Relaxed structures from a DFT study of these cases:
- bis(tert-butylimido)bis(dimethylamido)molybdenum adsorbed on a disordered RuO2 layer on Ru(0001), with 3.8 OH per nm² (a model of ruthenium's native oxide)
- the reaction O-H* + Mo(NtBu)2(NMe2)2 → O-Mo(NtBu)2(NMe2)* + HNMe2 (Mo(NtBu)2(NMe2)2 = bis(tert-butylimido)bis(dimethylamido)molybdenum) on a disordered RuO2 layer on Ru(0001), with 3.8 OH per nm² (a model of ruthenium's native oxide)
- the reaction Mo(NtBu)2(NMe2)2 → C12H29MoN4* + H* (by C-H scission; Mo(NtBu)2(NMe2)2 = bis(tert-butylimido)bis(dimethylamido)molybdenum) on a disordered RuO2 layer on Ru(0001), with 3.8 OH per nm² (a model of ruthenium's native oxide)
- the reaction O-H* + Mo(NtBu)2(NMe2)2 → O-Mo(NtBu)(NHtBu)(NMe2)2* (Mo(NtBu)2(NMe2)2 = bis(tert-butylimido)bis(dimethylamido)molybdenum) on a disordered RuO2 layer on Ru(0001), with 3.8 OH per nm² (a model of ruthenium's native oxide)
- the reaction Mo(NtBu)2(NMe2)2 → Mo(NtBu)2(NMe2)* + NMe2* (Mo(NtBu)2(NMe2)2 = bis(tert-butylimido)bis(dimethylamido)molybdenum) on a disordered RuO2 layer on Ru(0001), with 3.8 OH per nm² (a model of ruthenium's native oxide)

They can include metastable forms and reference structures, such as a clean host or a free molecule. Learned potentials proposed many of the starting structures, and made any amorphous part.

A slab (C12H36MoN4O35Ru91, net moment 4 μB), relaxed in r2SCAN+rVV10 with the first 25 atoms held:
179
Lattice="13.485 0 0 -6.7425 11.6784 0 0 0 32.5" pbc="T T F"
Ru 1.348 0.779 6
Ru 4.045 0.779 6
Ru 6.742 0.779 6
Ru 9.44 0.779 6
Ru 12.136 0.779 6
Ru 0 3.114 6
Ru 2.697 3.114 6
Ru 5.394 3.114 6
Ru 8.091 3.114 6
Ru 10.788 3.114 6
Ru -1.348 5.45 6
Ru 1.348 5.45 6
Ru 4.045 5.45 6
Ru 6.742 5.45 6
Ru 9.44 5.45 6
Ru -2.697 7.786 6
Ru 0 7.786 6
Ru 2.697 7.786 6
Ru 5.394 7.786 6
Ru 8.091 7.786 6
Ru -4.045 10.121 6
Ru -1.348 10.121 6
Ru 1.348 10.121 6
Ru 4.045 10.121 6
Ru 6.742 10.121 6
Ru 5.386 1.56 8.028
Ru 1.334 3.898 8.021
Ru 4.04 3.905 8.037
Ru 9.434 3.884 8.019
Ru -2.683 6.223 8.023
Ru -0.021 6.244 8.036
Ru -4.045 8.546 8.045
Ru -1.351 8.566 8.045
Ru 1.353 8.565 8.034
Ru 6.746 8.565 8.028
Ru -5.375 10.914 8.044
Ru -2.703 10.891 8.037
Ru 0.003 1.542 8.067
Ru 8.099 1.546 8.061
Ru 10.788 1.538 8.076
Ru 2.668 1.563 8.059
Ru -1.358 3.898 8.058
Ru 6.745 3.885 8.058
Ru 2.732 6.237 8.051
Ru 5.413 6.21 8.078
Ru 8.076 6.238 8.061
Ru 4.076 8.589 8.069
Ru 0 10.893 8.059
Ru 2.717 10.89 8.1
Ru 5.4 10.912 8.068
Ru 1.348 5.525 10.021
Ru 6.682 0.752 10.104
Ru 4.03 0.863 10.09
Ru 5.393 3.083 10.102
Ru 8.091 3.058 10.099
Ru 10.74 3.09 10.061
Ru -0.029 3.182 10.074
Ru 2.614 3.167 10.107
Ru 6.78 5.353 10.149
Ru 9.444 5.419 10.05
Ru -2.693 7.73 10.085
Ru -0.02 7.802 10.108
Ru 2.782 7.794 10.099
Ru 8.171 7.779 10.143
Ru 1.249 10.024 10.144
Ru -3.975 10.062 10.118
Ru -1.302 10.133 10.136
Ru 6.829 10.262 10.087
Ru 1.312 0.827 10.189
Ru 12.168 0.829 10.201
Ru 9.429 0.854 10.195
Ru -1.303 5.456 10.191
Ru 4.104 5.453 10.158
Ru 5.429 7.693 10.16
Ru 4.255 10.049 10.273
O 2.607 10.77 11.37
O -0.617 4.301 11.758
O 8.855 2.173 11.939
O -2.81 9.831 11.855
O 6.548 0.565 12.019
O 3.966 1.281 11.967
O 9.547 5.055 11.97
O 1.207 6.113 11.975
O 2.274 3.464 12.067
O 5.708 7.366 12.061
O 8.458 7.626 12.146
O 3.016 7.971 12.064
O 1.251 0.967 12.235
O 11.872 1.147 12.151
Ru 6.823 8.918 12.242
O 5.06 9.926 12.204
Ru 4.135 3.245 12.329
O 6.902 4.767 12.289
O 4.18 5.266 12.389
Ru 6.421 11.382 12.435
Ru -3.96 11.489 12.375
Ru 6.823 2.464 12.457
Ru -2.991 7.974 12.64
Ru -0.272 7.485 12.672
Ru 1.694 9.376 12.663
Ru -0.859 10.408 12.75
Ru -2.128 5.436 12.768
O -5.473 10.28 12.981
Ru 0.903 4.556 13.099
Ru 2.693 6.449 13.231
Ru 8.279 5.818 13.271
O 11.008 3.633 13.509
Ru 5.821 5.946 13.489
O 5.298 2.693 13.585
O -1.438 8.679 13.596
Ru 9.247 2.738 13.762
O 0.241 2.988 13.774
O -0.496 5.814 13.809
O 1.309 7.828 13.816
O 0.712 10.575 13.754
O -3.383 6.498 13.856
H 3.283 10.002 13.869
O -2.45 11.266 13.865
Ru 12.189 2.076 14.039
H 4.572 0.499 14.053
H 7.696 0.719 14.051
O 7.587 1.684 14.212
O 12.577 0.232 14.438
O 8.426 4.25 14.398
O 7.157 6.99 14.36
O 4.302 6.866 14.472
O 2.28 4.902 14.586
H 4.782 9.671 14.691
O 10.386 1.667 14.818
C 3.711 9.727 14.88
H 6.438 4.134 15.006
O 5.698 4.762 14.989
H 3.333 8.742 15.145
H 1.795 5.278 15.334
H 4.233 6.312 15.267
H -0.987 4.5 15.941
H 1.477 9.781 15.876
N 3.372 10.697 15.856
H 0.908 1.427 15.979
N -0.969 2.389 16.05
H 0.996 3.189 16.09
H 10.922 3.757 16.223
H 6.684 10.892 16.162
Mo 11.357 0.482 16.293
C 0.446 2.305 16.427
C -1.504 3.685 16.463
C 2.06 10.502 16.452
H 1.497 11.437 16.478
H 6.202 8.424 16.844
N 6.092 11.102 16.965
H 8.158 2.109 17.188
H -5.135 9.708 17.224
H 0.523 2.228 17.517
H 9.291 3.423 17.521
H -1.364 3.825 17.54
H 2.17 10.132 17.478
N 10.487 0.978 17.697
H 4.722 8.914 17.686
C 5.807 8.831 17.778
C 8.729 2.608 17.973
C 6.417 10.208 18.079
C -5.543 10.097 18.16
H -5.097 11.075 18.353
H 6.039 8.129 18.582
C 9.658 1.617 18.689
H 8.028 3.032 18.694
H 8.081 0.115 18.775
H -5.252 9.416 18.963
H 11.193 3.072 19.198
H 4.775 10.835 19.336
C 8.819 0.567 19.432
C 5.862 10.762 19.381
H 13.009 0.079 19.577
C 10.562 2.338 19.697
H 2.708 11.461 19.85
H 11.198 1.625 20.221
H 6.13 10.107 20.211
H 8.294 1.058 20.253
H 9.939 2.856 20.428

A slab (C12H36MoN4O35Ru91, net moment 5.9 μB), relaxed in r2SCAN+rVV10 with the first 25 atoms held:
179
Lattice="13.485 0 0 -6.7425 11.6784 0 0 0 32.5" pbc="T T F"
Ru 1.348 0.779 6
Ru 4.045 0.779 6
Ru 6.742 0.779 6
Ru 9.439 0.779 6
Ru 12.136 0.779 6
Ru 0 3.114 6
Ru 2.697 3.114 6
Ru 5.394 3.114 6
Ru 8.091 3.114 6
Ru 10.788 3.114 6
Ru -1.349 5.45 6
Ru 1.348 5.45 6
Ru 4.045 5.45 6
Ru 6.742 5.45 6
Ru 9.439 5.45 6
Ru -2.697 7.786 6
Ru 0 7.786 6
Ru 2.697 7.786 6
Ru 5.394 7.786 6
Ru 8.091 7.786 6
Ru -4.046 10.121 6
Ru -1.349 10.121 6
Ru 1.348 10.121 6
Ru 4.045 10.121 6
Ru 6.742 10.121 6
Ru 5.387 1.561 8.025
Ru 1.336 3.898 8.023
Ru 4.042 3.904 8.039
Ru 6.745 3.882 8.047
Ru 9.43 3.883 8.028
Ru -2.677 6.218 8.034
Ru -0.028 6.24 8.043
Ru 2.728 6.238 8.048
Ru -4.042 8.544 8.038
Ru -1.348 8.566 8.043
Ru 1.352 8.566 8.033
Ru 6.744 8.556 8.016
Ru -5.371 10.917 8.031
Ru -2.705 10.89 8.035
Ru 0.008 1.537 8.081
Ru 10.786 1.536 8.083
Ru 2.668 1.558 8.067
Ru 8.102 1.554 8.074
Ru -1.357 3.902 8.063
Ru 5.408 6.216 8.066
Ru 8.083 6.236 8.052
Ru 4.073 8.596 8.067
Ru -0.002 10.892 8.054
Ru 2.716 10.889 8.103
Ru 5.39 10.918 8.06
Ru 1.348 5.522 10.022
Ru 6.824 10.247 10.042
Ru 6.679 0.746 10.096
Ru 4.041 0.865 10.103
Ru 8.12 3.049 10.143
Ru 5.373 3.09 10.097
Ru 10.743 3.089 10.067
Ru -0.026 3.184 10.079
Ru 2.625 3.169 10.109
Ru 6.773 5.371 10.126
Ru 9.441 5.411 10.058
Ru 4.098 5.458 10.147
Ru -2.69 7.73 10.083
Ru 5.43 7.71 10.141
Ru -0.019 7.8 10.109
Ru 2.774 7.799 10.093
Ru 8.167 7.782 10.122
Ru 1.248 10.025 10.14
Ru -3.982 10.058 10.103
Ru -1.306 10.122 10.142
Ru 1.317 0.826 10.239
Ru 12.179 0.846 10.219
Ru 9.424 0.857 10.225
Ru -1.304 5.448 10.254
Ru 4.246 10.068 10.283
O 2.587 10.761 11.396
O -0.651 4.222 11.797
O -2.76 9.812 11.837
O 8.839 2.247 11.916
O 6.543 0.524 12.013
O 4.01 1.307 11.982
O 9.515 5.037 11.988
O 1.192 6.055 11.979
O 2.296 3.472 12.079
O 5.661 7.442 12.052
O 8.464 7.665 12.121
O 2.978 7.971 12.066
O 12.024 1.21 12.18
O 6.818 4.922 12.178
Ru 6.831 8.955 12.231
O 5.101 10.011 12.222
O 1.347 1.047 12.257
Ru 6.542 11.418 12.333
Ru -3.899 11.497 12.339
Ru 4.164 3.252 12.354
O 4.15 5.293 12.369
Ru 6.875 2.362 12.478
Ru -2.989 7.95 12.632
Ru -0.291 7.411 12.659
Ru 1.65 9.348 12.653
Ru -2.173 5.359 12.825
Ru -0.854 10.383 12.771
O -5.394 10.278 12.883
Ru 0.9 4.5 13.12
Ru 8.205 5.875 13.195
Ru 2.667 6.443 13.23
Ru 5.751 6.039 13.455
O 5.369 2.695 13.612
O -1.433 8.639 13.579
O 11.006 3.591 13.799
O -0.508 5.77 13.816
O -3.43 6.482 13.847
O 1.274 7.805 13.807
O 0.715 10.536 13.787
O 0.233 3.025 13.918
O -2.455 11.244 13.874
H 7.789 0.603 14.036
H 4.568 0.468 14.096
Ru 12.205 1.988 14.149
Ru 9.263 2.724 14.072
O 7.629 1.562 14.211
O 8.214 4.246 14.16
O 13.052 0.192 14.326
O 7.14 7.036 14.319
O 10.404 1.117 14.431
O 2.337 4.857 14.547
O 4.25 6.994 14.45
H 3.114 10.65 14.496
H 5.731 3.958 14.737
H 4.023 9.184 14.919
H 5.643 11.336 14.904
O 5.597 4.889 14.987
H 4.204 6.455 15.257
C 3.548 10.084 15.322
H 1.892 5.155 15.352
H 1.566 2.304 15.464
H -0.053 4.484 15.847
H 2.737 9.763 15.994
N 4.538 10.907 16.009
N 9.397 2.811 16.132
H 10.766 4.418 16.056
N -1.098 2.109 16.219
Mo 10.814 1.195 16.442
H 7.342 3.244 16.355
H 9.088 4.878 16.406
H 1.267 0.909 16.504
C 1.341 1.998 16.482
H 5.796 9.296 16.484
H 7.754 1.531 16.55
C 9.866 4.132 16.594
C 8.086 2.547 16.753
C 0.053 4.157 16.88
C 0.038 2.628 16.997
C 5.27 10.119 16.987
H 2.162 2.309 17.131
H 0.989 4.54 17.297
H -0.769 4.593 17.451
H 6.009 10.733 17.504
H 10.075 4.087 17.668
H 4.598 9.677 17.737
H 8.176 2.695 17.831
N 10.487 0.999 18.152
C -0.123 2.255 18.469
H -0.102 1.173 18.602
H 7.924 0.421 18.816
H 2.157 10.623 18.777
H -1.062 2.635 18.871
H 0.704 2.691 19.033
C 1.958 11.538 19.337
C 9.982 0.692 19.465
H 8.938 2.592 19.719
H 4.522 10.633 19.732
C 9.701 1.998 20.221
C 4.302 11.573 20.236
H 11.967 0.467 20.325
H 10.608 2.597 20.304
H 1.584 11.266 20.326
H 9.346 1.768 21.228
H 3.932 11.352 21.239
